C15b LaMgNi4 / DFT-PBE / cell volume per atom 15 A^3/atom
zinc-doped GaAs containing 50 mol% GaSb, with a dopant concentration of 10^18.17 cm⁻³, after growth in 10^−1 bar of hydrogen at 430 °C and anion share 0.6 followed by annealing at 400 °C / VASP (PBEsol with hybrid band edges) (remark: in holes, at the solubility limit) / log₁₀(doping limit/cm⁻³) 19.66
defect chalcopyrite ZnGa2S4 (I-4) / DFT-HSE06 / calculated band gap E_g 3.6 eV
InP: InP with 3 P removed, in charge state +1, structure b85b01 / our DFT code (PBEsol) / energy change from the start -0.28 eV